AlN (space group #186), N primary knock-on atom (PKA), wurtzite (B4), 4-fold coordinated by Al, 192-atom box at 0 K, initial momentum tilted about 3° from [0001̄] and 3° from the bond vector toward a neighbor, with the Al atom 1.9 Å ahead lying 0.1 Å off the recoil axis, one simulation with 117 eV transferred to the struck atom by r2SCAN molecular dynamics -> recoil atom displacement after 25.8 fs 0.93 Å, recoil atom displacement after 38.68 fs 1.86 Å, recoil atom displacement after 58.77 fs 2.11 Å, recoil atom displacement after 88.09 fs 1.07 Å, recoil atom displacement after 130.71 fs 0.31 Å, recoil atom displacement after 196.79 fs 0.86 Å
Si₃N₄, N primary knock-on atom (PKA), β-Si₃N₄ type, PKA site: off 3-fold axes, CN = 3 (Si), cell: 182 atoms, 0 K, recoil angle to [1̄010] ≈ 3°, to a PKA→neighbor bond vector = 55°, impact parameter b = 0.5 Å for N at 4.1 Å along the recoil direction, E_PKA = 17.2 eV, one trajectory by r2SCAN molecular dynamics -> recoil atom displacement after 26.73 fs 2.60 Å, recoil atom displacement after 39.31 fs 3.23 Å, recoil atom displacement after 60.37 fs 3.15 Å, recoil atom displacement after 88.11 fs 3.79 Å, recoil atom displacement after 130.75 fs 3.95 Å, recoil atom displacement after 195.06 fs 3.29 Å
SiC (space group #186), C primary knock-on atom (PKA), 4H polytype, on one of the polytype's inequivalent sites, bonded to 4 Si, 192-atom cell at 0 K, kicked about 3° off [11-20], 36° from pointing at a bonded neighbour, on a line that passes 0.2 Å from the C atom 3.1 Å ahead, one trajectory after a recoil of 20.6 eV by r2SCAN molecular dynamics -> recoil atom displacement after 2.47 fs 0.44 Å, recoil atom displacement after 3.72 fs 0.64 Å, recoil atom displacement after 5.03 fs 0.83 Å, recoil atom displacement after 7.22 fs 1.09 Å, recoil atom displacement after 10.72 fs 1.45 Å, recoil atom displacement after 16.62 fs 1.95 Å
ordered Si₀.₅Ge₀.₅ (space group #216), Ge primary knock-on atom (PKA), 24.8 eV PKA bonded to 4 Si, 144-atom supercell, 0 K, recoil along [0.75 0.4 1], 54° from the direction to a bonded neighbor, impact parameter 1.3 Å relative to the Ge atom 3.7 Å ahead, single trajectory by r2SCAN molecular dynamics -> recoil atom displacement after 5.48 fs 0.44 Å, recoil atom displacement after 8.32 fs 0.67 Å, recoil atom displacement after 12.69 fs 1.00 Å, recoil atom displacement after 18.74 fs 1.45 Å, recoil atom displacement after 26.64 fs 2.01 Å, recoil atom displacement after 39.08 fs 2.78 Å